According to TASK, a near-interface Si vacancy in SiO2/Si(110) (1.0 Å inside Si, measured from interface 1, 1 O + 3 Si bonded) (remark: one site in one model; shallow levels aren't counted; includes a wider rearrangement of the stack) has a most stable defect charge state with the Fermi energy at the top of the silicon valence band of 1 e and a most stable charge state for a Fermi level at the Si conduction-band edge of -1 e.